DFT results

ordered Mg0.5Hg0.5Se in R3m, no. 160 by PBE => average volume per atom 28.8 Å³/atom
Al3LuC3 in P6_3/mmc, no. 194 by MACE-MPA-0 (machine-learned potential) => average volume per atom 12.1 Å³/atom
SnIn3 in Cmmm, no. 65, -1.5% biaxial strain parallel to (010) by PET-OMAD-S (machine-learned potential) (remark: doubtful: it relaxed to a cell whose proportions differ from the given one's by over 8%) => average volume per atom 25.8 Å³/atom
Al2Ti5C3 MAX phase, +3% biaxial strain parallel to (0001) by MACE-MPA-0 (machine-learned potential) => average volume per atom 13.7 Å³/atom